Calculated properties

Cs₂AgCuBr₄ (Fddd) / r²SCAN+rVV10 / distance to the next valence band 0.00 eV